Computed values

| Compound | Symmetry | Method | Result |
|---|---|---|---|
| Cs2B12I12 | R-3 | r²SCAN+rVV10 shifted to the HSE06 gap | RI at 589 nm (polarization ⊥ c) 2.02; refractive index at 589 nm for light polarized along c 2.01 |
| YSc2Pt9 | P4/mmm | r²SCAN | Y 4d projected DOS at the Fermi level (states/eV per Y atom) 0.26; Sc 3d projected DOS at the Fermi level (states/eV per Sc atom) 0.26; Pt 5d projected DOS at the Fermi level (states/eV per Pt atom) 0.77 |
| Co2P5O16 | P2/c | r²SCAN+U | P–O nearest-neighbor distance 1.49 Å; Co–O nearest-neighbor distance 1.87 Å |
| Pt4IrTi5 | P4/mmm | r²SCAN | magnetic moment 0.00 μB/atom |
| LaPt2SnSi | P4/nmm | r²SCAN | B0 132 GPa |
| Ta3SnS8 | P63mc | r²SCAN | formation energy per atom -0.96 eV per atom |
| PtLaH5 | C2/c | r²SCAN | R(450 nm) 22 %; R(550 nm) 26 %; R(633 nm) 27 %; R(650 nm) 27 % |
| Ga2TiSc | P4/mmm | r²SCAN | ε″ (interband, 3 eV) 14; ε″ (interband, 5 eV) 12 |